{"compound": "tetragonal TiCoNiAl", "space_group": "#99", "method": "PBEsol", "near-Fermi-level density of states (DOS, window half-width ≈ 0.2 eV) [states/eV per atom]": 0.939, "average vF [10⁵ m/s]": 2.608, "highest spin magnetic moment among all atomic sites [Bohr magnetons]": 0.012}